- (11-20)-oriented trigonal Al1 Cl1 Hg1 S1 surface (P3m1), 5.4-Å-thick slab: GGA-PBEsol ionization energy 6.44 eV
- tetragonal Al1 Mg4 Pt5 (P4/mmm): PET-OMAD-S (machine-learned potential) (remark: without LO-TO splitting) highest zone-center phonon 333 cm⁻¹
- tetragonal Ag1 Y4 (I4/mmm): r²SCAN lattice constant a 3.573 Å, lattice constant c 23.34 Å, density 5.164 g/cm³, mean distance to the nearest neighbour 3.308 Å, shortest distance between two atoms 3.131 Å
- tetragonal Fe1 Ir2 Pd1 Ti2 Zn2 (P-4m2): v2-sregTM density of states within about 0.4 eV of the Fermi level 0.291 states/eV per atom
- Cu4Al (P21/m), (001) surface, 12.7 Å film: GGA-PBEsol work function 4.62 eV
- monoclinic C1 Ga3 N3 Si1 (Pm), neutral N on the Ga site (NGa) (site 1 of 3), supercell size: 32 atoms: GGA-PBEsol net spin moment of the cell 2 μB, largest spin moment on one atom 0.591 μB
- (10-10)-oriented trigonal K1 Rh1 Se2 surface (P-3m1), 13.2-Å-thick slab: optB88-vdW (remark: doubtful: it includes the strain energy of another functional's geometry) surface energy 0.66 J/m²
- tetragonal N4 Ti4 V1 (I4/m): GGA-PBEsol lattice constant a 6.525 Å, lattice constant c 4.221 Å
- (110)-oriented cubic Cs2 F6 Rb1 Sc1 surface (Fm-3m), 13.2-Å-thick slab: HSE mean distance to the nearest neighbour 2.286 Å, distance between the film's outermost nuclei 12.20 Å, shortest distance between two atoms 1.970 Å
- LaRuIn4 (Pmma): PET-OMat-S (machine-learned potential) volume 24.1 Å³ per atom
- (111)-oriented cubic B1 Rh6 Ti2 surface (Fm-3m), 18.0-Å-thick slab: r²SCAN surface energy 2.46 J/m²
- monoclinic S10 Ta2 W3 (Cm): rVV10 volume 19.0 Å³ per atom